First-principles data

r2SCAN+rVV10 gives a bilayer of WSiGeN4 (N-Si-N-W-N-Ge-N from the bottom) on WSi2N4 in AbBcBbA AbBcBbA stacking (stacking listed bottom to top, anions in uppercase, layers strained to a common in-plane lattice constant) (remark: not checked against measurements) an energy relative to AbBcBbA BcCaCcB stacking of 67.52 meV per unit cell, an interlayer spacing d (between the facing atomic planes) of 3.496 angstrom and an electrostatic potential of the top vacuum region relative to the bottom one of -554.3 mV. rev-vdW-DF2 predicts that a bilayer of WSiGeN4 (N-Si-N-W-N-Ge-N from the bottom) in AbBcBbA AbBcBbA stacking (stacking order: bottom → top, anions: uppercase) (remark: not checked against measurements) has an energy relative to AbBcBbA BcCaCcB stacking of 57.85 meV per unit cell, an interlayer spacing d (between the facing atomic planes) of 3.467 angstrom and an electrostatic potential of the top vacuum region relative to the bottom one of -991.0 mV.